Computed values

a-Al2O3 with a surface OH coverage of 7.2 per nm², reaction MoOF4 → MoOF3* + F* at a full inhibitor layer of bis(dimethylamino)dimethylsilane (bound by SiMe2(NMe2)2 + H* → SiC4H12N* + C2H7N; 1.8 per nm²), 1.11 nm² cell by HSE06-D3(BJ)//r2SCAN+rVV10 (remark: not checked against measurements; one patch of a glass that a learned potential made; the slab has a lower form; the top may be a constrained point on the way into the layer) => transition-state energy referenced to the reactants at infinite separation -0.33 eV, inhibitor-induced shift in transition-state energy (inhibited minus uninhibited surface, each at its best site) 0.29 eV
bare (110) face of tungsten, reaction Ru(EtCp)2 → C14H17Ru* + H* (by C-H scission; Ru(EtCp)2 = bis(ethylcyclopentadienyl)ruthenium) at a full inhibitor layer of aniline (bound by aniline → C6H6N* + ½ H2; 2.0 per nm²), 1.48 nm² cell by optB88-vdW//r2SCAN+rVV10 (remark: not checked against measurements) => transition-state energy referenced to the reactants at infinite separation -0.38 eV, activation energy from the adsorbed state 0.83 eV, inhibitor-induced shift in transition-state energy (inhibited minus uninhibited surface, each at its best site) 2.74 eV, reaction energy with the products still adsorbed, referenced to the separated reactants -1.29 eV
glassy SiO2, reaction Si-O + H2O → Si-OH + H-O of one molecule with one Si-O bond, at one 1.61 Å bond picked for a low transition state, with the attacked Si bonded to 4 O, and the leaving O to 2 Si at an angle of 132° to the bond by rev-vdW-DF2 on r2SCAN+rVV10 geometries (remark: barely checked against measurements; a learned potential made the glass; probably about 0.2 eV too low, to judge by coupled cluster on molecules; a higher saddle may lie on the way) => E(TS) − E(free molecule) − E(empty glass) 0.39 eV, transition-state energy above the molecule's lowest state beside the bond 0.72 eV
hydrogenated amorphous silicon carbide (a-SiC:H, 42 at.% H, Si40C44H60 cell), reaction Si-C + H2 → Si-H + H-C of one molecule with one Si-C bond, at one 1.89 Å bond picked as typical, with the attacked Si bonded to 4 C, and the leaving C to 2 H and 2 Si at angles of 105°, 107° and 115° to the bond by rev-vdW-DF2 on r2SCAN+rVV10 geometries (remark: barely checked against measurements; the glass is a bond-switching model; probably about 0.2 eV too low, to judge by coupled cluster on molecules; the highest of 2 saddles) => E(TS) − E(free molecule) − E(empty glass) 2.83 eV, transition-state energy above the molecule's lowest state beside the bond 2.86 eV
a-HfO2 with a surface OH coverage of 6.7 per nm², reaction O-H* + MoCl5 → O-MoCl4* + HCl at a full inhibitor layer of ethanol (bound by EtOH + OH* → C2H5O* + H2O; 5.9 per nm²), less one molecule per cell,, 1.19 nm² cell by rev-vdW-DF2//r2SCAN+rVV10 (remark: not checked against measurements; from a constrained structure, not a true saddle; one patch of a glass that a learned potential made) => transition-state energy referenced to the reactants at infinite separation -0.12 eV, inhibitor-induced shift in transition-state energy (inhibited minus uninhibited surface, each at its best site) 1.52 eV
bare (0001) face of cobalt, reaction MoCp2H2 → C10H11Mo* + H* (by C-H scission; MoCp2H2 = bis(cyclopentadienyl)dihydridomolybdenum), 0.84 nm² cell by optB88-vdW//r2SCAN+rVV10 (remark: r2SCAN+rVV10 missed its lab check on barriers; a higher saddle may lie on the way) => transition-state energy referenced to the reactants at infinite separation -1.47 eV
bare TiSi2(001) in the C54 phase, reaction Ru(EtCp)(NC4H4) → Ru(EtCp)* + NC4H4* (Ru(EtCp)(NC4H4) = (ethylcyclopentadienyl)(pyrrolyl)ruthenium), 1.57 nm² cell by optB88-vdW//r2SCAN+rVV10 (remark: r2SCAN+rVV10 missed its lab check on barriers; a higher saddle may lie on the way; the slab has a lower form) => transition-state energy referenced to the reactants at infinite separation -3.85 eV
bare (110) face of molybdenum, reaction Ru(tmm)(CO)3 → Ru(tmm)(CO)2* + CO* (Ru(tmm)(CO)3 = tricarbonyl(trimethylenemethane)ruthenium) at a full inhibitor layer of aniline (bound by aniline → C6H6N* + ½ H2; 2.6 per nm²), less one molecule per cell,, 1.54 nm² cell by rev-vdW-DF2//r2SCAN+rVV10 (remark: not checked against measurements; from a constrained structure, not a true saddle) => transition-state energy referenced to the reactants at infinite separation -3.22 eV, activation energy from the adsorbed state 1.53 eV, inhibitor-induced shift in transition-state energy (inhibited minus uninhibited surface, each at its best site) 1.53 eV
amorphous Si3N4 with surface densities of 4.3 NH2 and 4.3 NH per nm², reaction N-H* + HfCp2Cl2 → N-Hf(C5H5)2Cl* + HCl (HfCp2Cl2 = dichlorobis(cyclopentadienyl)hafnium), 1.16 nm² cell by ωB97M-V//r2SCAN+rVV10 (remark: r2SCAN+rVV10 missed its lab check on barriers; its edge-sharing tetrahedra may be unusually reactive; one patch of a glass that a learned potential made; the slab has a lower form) => transition-state energy referenced to the reactants at infinite separation -0.04 eV
amorphous SiOCN with 11% H (modelled as Si40O40N18C10H14), reaction Si-C + H2O → Si-OH + H-C of one molecule with one Si-C bond, at one 1.98 Å bond picked for a low transition state and for a low product, with the attacked Si bonded to 2 O, 1 N and 1 C, and the leaving C to 2 H and 2 Si at angles of 97°, 109° and 140° to the bond by rev-vdW-DF2 on r2SCAN+rVV10 geometries (remark: barely checked against measurements; the glass is a bond-switching model; probably about 0.2 eV too low, to judge by coupled cluster on molecules) => E(TS) − E(free molecule) − E(empty glass) 0.70 eV, transition-state energy above the molecule's lowest state beside the bond 1.28 eV
a-TiO2 with a surface OH coverage of 4.1 per nm², reaction O-[C5H13O2Si]* + Hf(NMe2)4 → O-Hf(NMe2)3* + [C5H13O2Si]NMe2 (Hf(NMe2)4 = tetrakis(dimethylamido)hafnium) at a full inhibitor layer of trimethoxy(propyl)silane (bound by Si(nPr)(OMe)3 + H* → SiC5H13O2* + CH4O; 2.0 per nm²), 1.46 nm² cell by r2SCAN+rVV10 (remark: not checked against measurements; from a constrained structure, not a true saddle; one patch of a glass that a learned potential made) => transition-state energy referenced to the reactants at infinite separation -0.07 eV, activation energy from the adsorbed state 0.82 eV
hydrogenated a-SiCN containing 39 atom % H (Si36N22C28H54 supercell), reaction Si-H + H2O → Si-OH + H2 of one molecule with one Si-H bond, at one 1.5 Å bond picked for a low transition state, with the attacked Si bonded to 1 H, 1 N and 2 C, and the leaving H to 1 Si by r2SCAN on r2SCAN+rVV10 geometries (remark: barely checked against measurements; the glass is a bond-switching model; probably about 0.2 eV too low, to judge by coupled cluster on molecules) => E(TS) − E(free molecule) − E(empty glass) 1.38 eV, transition-state energy above the molecule's lowest state beside the bond 1.70 eV
bare (0001) face of ruthenium, reaction Ru(dmbd)(CO)3 → Ru(dmbd)(CO)2* + CO* (Ru(dmbd)(CO)3 = tricarbonyl(2,3-dimethylbutadiene)ruthenium) at a full inhibitor layer of trimethoxy(propyl)silane (bound by Si(nPr)(OMe)3 → SiC6H15O3* + ½ H2; 1.9 per nm²), less one molecule per cell,, 1.57 nm² cell by r2SCAN+rVV10 (remark: not checked against measurements; from a constrained structure, not a true saddle) => transition-state energy referenced to the reactants at infinite separation -3.85 eV
hydrogenated amorphous silicon nitride (SiN:H) with 20% H (modelled as Si44N62H26), reaction Si-H + CH3OH → Si-OCH3 + H2 of one molecule with one Si-H bond, at one 1.47 Å bond picked as typical, with the attacked Si bonded to H at 1.47, N at 1.69, N at 1.70 and N at 1.71 Å, and the leaving H to 1 Si by r2SCAN+rVV10 (remark: barely checked against measurements; the glass is a bond-switching model; probably about 0.2 eV too low, to judge by coupled cluster on molecules) => E(TS) − E(free molecule) − E(empty glass) 1.78 eV, transition-state energy above the molecule's lowest state beside the bond 2.71 eV
a-SiBCN containing 8 at.% H (Si28B24N54C8H10 cell), reaction B-N + NH3 → B-NH2 + H-N of one molecule with one B-N bond, at one 1.45 Å bond picked as typical, with the attacked B bonded to 2 N and 1 C, and the leaving N to 1 B and 2 Si at angles of 104° and 116° to the bond by PBE0-D3(BJ) on r2SCAN+rVV10 geometries (remark: barely checked against measurements; the glass is a bond-switching model; this glass's gap and easiest reactions may be those of defects; probably about 0.2 eV too low, to judge by coupled cluster on molecules; the attacked bond doesn't fully break) => E(TS) − E(free molecule) − E(empty glass) 2.17 eV
amorphous Si2N2O, reaction Si-O + HBr → Si-Br + H-O of one molecule with one Si-O bond, lowest found in a search over such bonds by rev-vdW-DF2 on r2SCAN+rVV10 geometries (remark: barely checked against measurements; a learned potential made the glass; probably about 0.2 eV too low, to judge by coupled cluster on molecules; the attacked bond doesn't fully break) => E(TS) − E(free molecule) − E(empty glass) 0.56 eV
Si0.5Ge0.5(100)-(2×1), with one Cl on each dimer atom, reaction Ge2H6 → GeH2(GeH3)* + H*, 1.22 nm² cell by optB88-vdW//r2SCAN+rVV10 (remark: r2SCAN+rVV10 missed its lab check on barriers; one random arrangement of the alloy) => transition-state energy referenced to the reactants at infinite separation 1.18 eV
porous low-k organosilicate glass (SiCOH) with two methyl groups per three Si atoms (simulated as Si27C18O45H54), reaction Si-O + H2 → Si-H + H-O of one molecule with one Si-O bond, at one 1.62 Å bond picked as typical, with the attacked Si bonded to 3 O and 1 C, and the leaving O to 2 Si at an angle of 139° to the bond by PBE0-D3(BJ) on r2SCAN+rVV10 geometries (remark: barely checked against measurements; the glass is a bond-switching model; probably about 0.2 eV too low, to judge by coupled cluster on molecules) => E(TS) − E(free molecule) − E(empty glass) 2.71 eV, transition-state energy above the molecule's lowest state beside the bond 2.82 eV
hydroxylated monoclinic ZrO2(-111) facet bearing 4.5 bridging OH groups per square nanometer, reaction O-[C3H9Si]* + MoO2Cl2 → O-MoO2Cl* + [C3H9Si]Cl at a full inhibitor layer of (dimethylamino)trimethylsilane (bound by SiMe3(NMe2) + H* → SiC3H9* + C2H7N; 3.0 per nm²), less one molecule per cell,, 1.33 nm² cell by HSE06-D3(BJ)//r2SCAN+rVV10 (remark: not checked against measurements) => transition-state energy referenced to the reactants at infinite separation -0.64 eV, activation energy from the adsorbed state 1.62 eV, reaction energy with the products still adsorbed, referenced to the separated reactants -2.20 eV, energy of the separated products relative to the separated reactants -1.13 eV
amorphous MoO3 surface bearing 4.1 OH groups per square nanometer, a model of the native oxide on Mo metal, reaction O-H* + Ru(tmm)(CO)3 → O-Ru(CO)3(tmm·H)* (Ru(tmm)(CO)3 = tricarbonyl(trimethylenemethane)ruthenium) at a full inhibitor layer of 3-hexyne (bound by hexyne + H* → C6H11*; 2.7 per nm²), less one molecule per cell,, 1.46 nm² cell by rev-vdW-DF2//r2SCAN+rVV10 (remark: not checked against measurements; a surface atom is drawn up, over an unknown barrier; an unconfirmed saddle; one patch of a glass that a learned potential made) => transition-state energy referenced to the reactants at infinite separation 0.95 eV, activation energy from the adsorbed state 1.66 eV, inhibitor-induced shift in transition-state energy (inhibited minus uninhibited surface, each at its best site) 0.77 eV
glassy Ta2O5, reaction Ta-O + H2O → Ta-OH + H-O of one molecule with one Ta-O bond, at one 2.07 Å bond picked as typical, with the attacked Ta bonded to 6 O, and the leaving O to 3 Ta at angles of 106° and 106° to the bond by PBE0-D3(BJ) on r2SCAN+rVV10 geometries (remark: barely checked against measurements; a learned potential made the glass; other bonds change too; probably about 0.2 eV too low, to judge by coupled cluster on molecules; the search is unsure in glasses with a metal; the attacked bond doesn't fully break) => E(TS) − E(free molecule) − E(empty glass) 1.18 eV, transition-state energy above the molecule's lowest state beside the bond 0.94 eV
clean TiN(100) surface, reaction Ru(chd)(CO)3 → Ru(chd)(CO)2* + CO* (Ru(chd)(CO)3 = tricarbonyl(1,3-cyclohexadiene)ruthenium) at a full inhibitor layer of acetic acid (bound by AcOH → C2H3O2* + ½ H2; 5.6 per nm²), less one molecule per cell,, 1.78 nm² cell by rev-vdW-DF2//r2SCAN+rVV10 (remark: not checked against measurements; from a constrained structure, not a true saddle) => transition-state energy referenced to the reactants at infinite separation 0.53 eV, activation energy from the adsorbed state 1.55 eV, inhibitor-induced shift in transition-state energy (inhibited minus uninhibited surface, each at its best site) 1.00 eV